We ran HSE06 on r2SCAN geometries on a Zn atom (bonded to 4 O; 2.81 Å from the defect) at interstitial H (charge -1; as H on metal; nearest metals Zn at 1.7 Å, Ga at 1.7 Å, Zn at 2.8 Å, Zn at 2.9 Å and Ga at 3.1 Å) in amorphous In-Ga-Zn oxide (In:Ga:Zn = 5:1:3) (remark: such values missed their lab check; a learned potential made the glass; usually not the lowest form at this charge; includes a lasting rearrangement of the glass) and found that its ⁶⁷Zn NQCC (C_Q) is -30.0 MHz.
We ran LAK on r2SCAN geometries on an O atom (bonded to 2 In, 1 Ga and 1 Zn; 3.28 Å from the defect) at an O vacancy (charge 0; the missing O was bonded to 2 In and 2 Ga; nearest metals Ga at 1.7 Å, In at 1.8 Å, In at 2.4 Å, Ga at 2.5 Å and In at 3.3 Å) in a-InGaZnO4 at a low density of 5.53 g/cm³ (remark: such values missed their lab check; a learned potential made the glass) and found that its ¹⁷O quadrupole coupling constant (C_Q) is 3.41 MHz.
When Ni in an interstitial position in 4H-SiC (#186) (4H phase, neutral defects at a density of 1×10^20 cm^-3, orientationally averaged) is calculated with HSE06 (partly with r2SCAN force constants) + T-matrix and Boltzmann transport (remark: the same calculation in r2SCAN missed its lab check; from a small supercell, whose images affect the defect strongly), the κph at T = 200 K is 327 W/(m K), the κph at T = 400 K is 152 W/(m K) and the κph at T = 600 K is 103 W/(m K).
We ran HSE06 on a defect pair of a F-for-O substitution and F in an interstitial position in bixbyite In2O3 (#206) (ground-state structure at each charge state q) (remark: not checked against measurements) and found that its (0/+) donor level above the valence band is 0.36 eV, its pressure coefficient of the energy separation from the VBM up to the (+1/0) level is -11 meV/GPa and its pressure coefficient of the (+1/0) transition level relative to the conduction band, as depth below the CBM is 48 meV/GPa.
When Ga4Ni4Ca3 (#217) (after r2SCAN structural relaxation) is calculated with HSE06 + Boltzmann transport with a constant relaxation time (remark: the same calculation in r2SCAN missed its lab check on Hall coefficients for a constant mean free path), the 295 K ordinary Hall coeff. (low field, − for electrons, + for holes) is -1.67 ×10⁻¹⁰ m³/C.
We ran RPBE ΔSCF on r2SCAN+rVV10 geometries on a surface N atom (bonded to 5 Ti, and to Si of the adsorbate; level with the adsorbate-free surface's top heavy atom) beside intact adsorbed SiF4 on pristine TiN (100) facet (at a coverage of 0.86/nm²) (remark: its lab check passed, but had no case like this) and found that its binding energy of the N 1s photoemission line (zero at the Fermi level, calibrated using one measured line) is 397.49 eV and its N 1s binding energy shift relative to the substrate peak is 0.27 eV.
When the reaction OH* + MeSO3H → O3SMe* + H2O (surface group's replacement) on hydroxylated rutile SnO2(110) at terminal and bridging OH coverages of 4.7 and 4.7 per nm² (surface cell area 1.29 nm²) is calculated with transition-state theory on r2SCAN+rVV10 (remark: not checked against measurements; sensitive to the slab's thickness), the log10 r (r in s⁻¹ per free site), from the gas phase at 1 Torr and 100 °C is 3.5, the log10 r (r in s⁻¹ per free site), from the gas phase at 1 Torr and 200 °C is 2.7, the log10 r (r in s⁻¹ per free site), from the gas phase at 1 Torr and 300 °C is 2.2, the log10 r (r in s⁻¹ per free site), from the gas phase at 1 Torr and 400 °C is 1.8, the log10 of the rate coefficient in s⁻¹ for the barrier crossing out of an intermediate at 100 °C is 3.7 and the log10 of the rate coefficient in s⁻¹ for the barrier crossing out of an intermediate at 200 °C is 5.6.
When gaseous Si(CH3)2(N(CH3)2)(OSiH2OSiH2N(CH3)2) is calculated with ωB97X-D3(BJ), the net dipole moment is 1.41 D.
When the reaction Al(CH2CHCH2)I* → Al(CH2CHCH2)* + I* on Al/Rh-terminated RhAl(110) is calculated with rev-vdW-DF2 (remark: this method missed its lab check; DFT didn't follow the whole path), the activation barrier relative to the adsorbed reactant is 0.10 eV.
When an As vacancy defect in cubic GaAs (μ_tot(q = +3) = 0 μB, μ_tot(q = +2) = 1 μB) is calculated with HISS (remark: one charge is never the lowest (negative U); such values missed their lab check), the photoluminescence linewidth at 0 K for recombination of a conduction-band electron with the defect in charge state +3 is 0.13 eV.
We ran HISS on H interstitial in amorphous In-Ga-Zn-O (In:Ga:Zn = 10:1:1) (remark: a learned potential made the glass; not checked against measurements; some of its traps are shallow in r2SCAN, and may ionise in a larger cell) and found that its σ[ε(+1/-1)] over samples, each charge at its lowest-energy site is 0.08 eV.
We ran r²SCAN on amorphous Ru37Ta37N26 with one added Ag atom (largest interstitial voids as initial sites, relaxed, arithmetic mean over sites) (remark: not checked against measurements; a learned potential made the glass) and found that its heat of solution relative to bulk Ag is 2.36 eV.
When S on O's site in monoclinic HfO2 (P21/c) (charge +1, spin 1/2, on the O site with 3 Hf at a mean 2.08 Å, about C1 symmetry, nucleus: S with 2 O at 2.35 to 2.58 Å and 4 Hf at 2.43 to 2.89 Å, part of the defect and with the most spin) is calculated with r2SCAN on HSE06 geometries (remark: this charge is never the stable one; the isotropic part lacks core polarization), the isotropic component of the sulfur-33 hyperfine interaction is 49.6 MHz and the b(³³S) [A∥ = a + 2b] is 56.6 MHz.
When an O atom (bonded to 4 In; 2.98 Å from the defect) at an O vacancy (charge 0; the missing O was bonded to 2 In and 1 Zn; nearest metals In at 1.7 Å, Zn at 1.7 Å, In at 1.8 Å, Zn at 3.4 Å and Zn at 3.5 Å) in amorphous In-Zn oxide (In:Zn = 1:1) is calculated with LAK on r2SCAN geometries (remark: such values missed their lab check; a learned potential made the glass), the ¹⁷O quadrupole coupling constant (C_Q) is -0.54 MHz.
We ran LAK on r2SCAN geometries on a Ga atom (bonded to 5 O; 2.88 Å from the defect) at interstitial H (charge -1; as a hydroxyl; nearest metals Ga at 2.4 Å, Zn at 2.4 Å, Ga at 2.7 Å, Ga at 2.9 Å and Ga at 2.9 Å) in amorphous gallium zinc oxide with an atomic Ga:Zn ratio of 2:1 (remark: such values missed their lab check; a learned potential made the glass; metals trap two of the electrons, and in HSE06 such forms are almost never as stable as charge +1; includes a lasting rearrangement of the glass; the sign means little, as η is near 1) and found that its C_Q (e²qQ/h) of ⁷¹Ga is 17.9 MHz.
We ran RPBE on C16 Al2Cu (remark: not checked against measurements) and found that its a-axis Drude plasma energy squared is 72.8 eV² and its squared Drude plasma frequency (ħω_p)² along c is 86.1 eV².
We ran r²SCAN on a Zn atom (bonded to 4 O; 3.30 Å from the defect) at interstitial H (charge -1; as a hydroxyl; nearest metals Zn at 2.4 Å, Zn at 2.4 Å, Zn at 2.6 Å, Zn at 2.6 Å and Zn at 3.3 Å) in amorphous gallium zinc oxide with an atomic Ga:Zn ratio of 1:5 (remark: not checked against measurements; a learned potential made the glass; it may ionize in a larger cell; metals trap two of the electrons, and in HSE06 such forms are almost never as stable as charge +1; includes a lasting rearrangement of the glass; without the cell's charged background, about 0.2 eV higher per unit of positive charge; with the core hole its sign may differ) and found that its Zn 1s binding energy shift in the initial-state approximation, relative to the Zn mean in the pristine film is 0.25 eV and its initial-state contribution to the Zn 1s binding energy shift, referenced to the same atom with no defect present is 0.08 eV.
We ran LAK on CaGa (Cmcm) (r2SCAN structure, axes a < c < b) (remark: the lattice has imaginary phonons at 295 K in one or more functionals) and found that its mean Fermi velocity vF is 6.77 ×10⁵ m/s.
We ran ωB97M-V/SMD//B3LYP-D4 on the second transition state in the aqueous cleavage of the Zn-O bond of Zn(OH)(H2O)2-OIn(OH)2(H2O) (a cluster model of an oxide of In, Ga, Zn or Sn, such as IGZO or ITO) by H2O2 (keeping its O-O bond) (3 further explicit waters, etchant at 1 mol/L, a path on which the metal first binds the new group; at this point: Zn-O breaks) and found that its Wiberg bond index (WBI) for the Zn-O bond to the departing group is 0.04, its intrinsic atomic orbital partial charge on the central zinc atom is 1.55 e and its IAO atomic charge on the departing O atom is -0.95 e.
When SiH3(NMe2) adsorbed on bare β-Si3N4(0001) (not dissociated, surface concentration 0.67E14 cm-2) is calculated with RPBE-D3//r2SCAN+rVV10 (remark: not checked against measurements; the surface is metastable, as it has a lower form; at best metastable, as a reacted form is lower in r2SCAN+rVV10), the adsorption energy, negative when adsorption is favourable is -1.93 eV.
When an In atom (with a share of the trapped electrons; neighbours O at 2.10, 2.12, 2.13 and 2.42 Å; nearest metal In at 2.67 Å; 2.7 Å from the defect) at interstitial H (charge -1; as a hydroxyl; nearest metals Zn at 2.5 Å, Ga at 2.6 Å, Zn at 2.6 Å, Zn at 2.6 Å and In at 2.7 Å) in amorphous In-Ga-Zn oxide (In:Ga:Zn = 3:1:2) is calculated with r²SCAN (remark: not checked against measurements; a learned potential made the glass; it may ionize in a larger cell; metals trap two of the electrons, and in HSE06 such forms are almost never as stable as charge +1; includes a lasting rearrangement of the glass; without the cell's charged background, about 0.2 eV higher per unit of positive charge; with the core hole its sign may differ), the In 1s binding energy shift in the initial-state approximation, relative to the In mean in the pristine film is 0.43 eV and the initial-state contribution to the In 1s binding energy shift, referenced to the same atom with no defect present is -0.07 eV.
We ran r2SCAN on r2SCAN+rVV10 geometries on reacted SiH3(NEt2) (split into C4H12NSi (on Al and O) and H (on Al)) on bare, unpassivated (0001) surface of the α polymorph of Al2O3 (at a coverage of 0.73/nm²) (remark: other products may be lower) and found that its change in the vacuum energy level from the adsorbate-free to the adsorbate-covered surface is -0.33 eV.
We ran ωB97M-V//r2SCAN+rVV10 on H2 adsorbed on methylated amorphous SiO2 (a model of SiOCH), with 2.8 Si-CH3 and 1.4 OH per nm², carrying the product of O-H* + RuCp2 → O-Ru(C5H5)* + CpH (1.45 nm² surface unit cell) (remark: not checked against measurements; one patch of a glass that a learned potential made; the slab may have a lower form) and found that its energy change on adsorption of the intact molecule (negative if bound) is -0.46 eV.
When (0001)-oriented wurtzite AlN between short-circuited silicon-terminated CoSi2(001) electrodes (ferroelectric thickness 8 cation layers, mismatch strain applied to fluorite-phase CoSi2, abrupt junctions, one domain) is calculated with LDA on r2SCAN+rVV10 geometries (remark: the same calculation in HSE06 missed its lab check; an electrode reconstructed), the electron Schottky barrier height with polarization pointing away from the interface is 1.23 eV, the electron barrier height for polarization directed toward the interface is 2.28 eV, the hole Schottky barrier height with polarization pointing away from the interface is 3.12 eV and the hole Schottky barrier height with polarization pointing toward the interface is 2.07 eV.